Calculated properties

With DD-RSH-CAM, we obtain for RbScSe₂ (space group No. 164) (on the lattice of KScSe2) a calculated smallest valence-to-conduction band gap at the same k-point of 3.255 eV.
With HISS, we obtain for Y₄GaN₅ (space group No. 12) a calculated smallest valence-to-conduction band gap at the same k-point of 2.682 eV and a hole effective mass (harmonic mean over directions) of 0.562 m₀.
With RS-DDH, we obtain for In₅Ga₂P₅As₂ (space group No. 160) (+1.5% biaxial strain in the (0001) plane) a calculated smallest valence-to-conduction band gap at the same k-point of 0.644 eV.
Calculations on YTlGeCl₆ (space group No. 149) with r²SCAN yield a calculated smallest valence-to-conduction band gap at the same k-point of 4.213 eV.
Calculations on In4Al3NP6 (space group R3m) (on the lattice of Ga4Al3NP6) with HISS yield a calculated smallest valence-to-conduction band gap at the same k-point of 0.949 eV.
Calculations on Ga₃PO₇ (space group No. 160) (on the lattice of Al3PO7) with DD-RSH-CAM yield a calculated smallest valence-to-conduction band gap at the same k-point of 8.619 eV.
Calculations on Cs₃VO₂S₂ (space group No. 44) with r²SCAN (remark: doubtful: it relaxed to a cell whose proportions differ from the given one's by over 8%) yield a calculated smallest valence-to-conduction band gap at the same k-point of 2.737 eV.
With r²SCAN, we obtain for Ba₄SeTe₃ (space group No. 47) (-1.6% biaxial strain in the (001) plane) a calculated smallest valence-to-conduction band gap at the same k-point of 1.929 eV.